DFT results

PtAl2 in Fm-3m, fluorite-type structure, under a constant hydrostatic tension of 2 GPa, in shear on (001) along [110], other stresses relaxed, stress and strain counted from the hydrostatic state by r²SCAN (remark: not checked against measurements; approximate; only a few wavevectors were tested) → ideal strength (true stress, limited by phonon instability) 5.25 GPa, critical engineering shear strain γc for the first lattice instability 11.0 %